Calculated properties

| Compound | Symmetry | System | experimental value | Functional | Remark | Result |
|---|---|---|---|---|---|---|
| AuCuSb | Pmm2 | - | - | r2SCAN+SOC | doubtful: it includes the strain energy of another functional's geometry | formation energy 0.07 eV/atom |
| Zr<sub>3</sub>CN<sub>2</sub> | Immm | (010) face, 9.3 Å thick film | - | PBE | - | work function 2.53 eV |
| YTaO<sub>4</sub> | P2<sub>1</sub> | (100) face, 10.3 Å thick film | - | PBE | - | surface energy 1.01 J/m2 |
| PtS<sub>2</sub> | P-3m1 | neutral Pt self-interstitial, 27-atom simulation cell | - | PBE+D3(BJ) | - | largest shift of a host atom 0.367 Å |
| Co<sub>9</sub>Cu | Amm2 | - | - | MACE-MPA-0 (machine-learned potential) | - | shear modulus (Hill average) 84.87 GPa; Young's modulus (Hill average) 221.0 GPa; Poisson's ratio (Hill average) 0.302; longitudinal speed of sound in a polycrystal 5.769 km/s; transverse speed of sound in a polycrystal 3.073 km/s; elastic Debye temperature 460.0 K |
| AuAsTe2 | P3m1 | (11-20) surface, 9.4 Å film | - | PBE | - | work function 4.18 eV |
| NaScBi<sub>2</sub>Sb<sub>2</sub> | Amm2 | Pb replacing Bi (8-fold site), with 25% lead | - | r2SCAN | - | density of states within about 0.4 eV of the Fermi level 0.344 states/eV per atom |
| SnPt2Se6 | P-3m1 | - | - | r2SCAN | - | density of states within about 0.4 eV of the Fermi level 0.115 states/eV per atom |
| ZrTi<sub>2</sub>NbN<sub>4</sub> | R3m | - | - | MACE-MPA-0 (machine-learned potential) | - | formation energy -1.55 eV/atom |
| Ag<sub>2</sub>CuSn | Pmn2<sub>1</sub> | (100) face, 4.6 Å thick film | - | PBE | - | work function 4.35 eV |
| Li<sub>2</sub>Sn<sub>5</sub> | P4/mbm | - | - | RPBE | doubtful: it includes the strain energy of another functional's geometry | formation energy -0.13 eV/atom |
| zinc-blende SiGe | F-43m | (110) face, slab thickness 5.9 Å, H-passivated | - | PBE | - | ionization energy 4.75 eV |
| InGa<sub>4</sub>Sb<sub>5</sub> | R3m | (11-20) face, 4.4 Å thick film | - | PBE | - | calculated smallest direct gap 1.294 eV |
| Ta<sub>3</sub>Nb<sub>2</sub>C<sub>5</sub> | R-3m | - | - | PBE | - | lattice constant a 3.168 Å; lattice constant c 38.80 Å |
| MgZnTe<sub>2</sub> | R3m | (11-20) face, 8.8 Å thick film | - | PBE | - | ionization energy 5.50 eV |
| In<sub>2</sub>BAs<sub>3</sub> | P3m1 | Sn replacing B, 1 in every 4, with +3% equibiaxial strain parallel to (0001) in the ordered crystal's frame | - | PBE | - | lattice constant a 4.190 Å |
| MnP-type PdSi | Pnma | (001) surface, 12.1 Å film | - | PBEsol | - | density of states within about 0.2 eV of the Fermi level 0.423 states/eV per atom |
| A-Gd<sub>2</sub>O<sub>3</sub> | - | (0001) face, 11.9 Å thick film | Gd2O3 (Ia-3): electron affinity = 2.5 eV | PBE | - | electron affinity 2.92 eV |
| PtSSe | - | free-standing 2D crystal | - | PBE | - | calculated widest gap near the Fermi level 1.575 eV; calculated gap between filled and empty levels 1.575 eV |
| InAl<sub>2</sub>N<sub>3</sub> | P3m1 | (11-20) face, 4.9 Å thick film | - | HSE06@PBE | - | calculated band gap 1.83 eV |
| Cd4SnSiO8 | F-43m | - | - | r2SCAN | doubtful: it includes the strain energy of another functional's geometry | formation energy -1.70 eV/atom |
| rutile-type OsO<sub>2</sub> | - | - | a = 4.519, c = 3.196 Å (rutile type) | PBEsol | - | lattice constant a 4.471 Å; lattice constant c 3.193 Å |
| BaCaZnN2 | Cmcm | - | - | r2SCAN | - | formation energy -0.65 eV/atom |
| ScGaMgO<sub>4</sub> | R3m | (11-20) face, 6.7 Å thick film | - | PBE | - | mean distance to the nearest neighbour 1.940 Å; distance between the film's outermost nuclei 5.308 Å; shortest distance between two atoms 1.870 Å |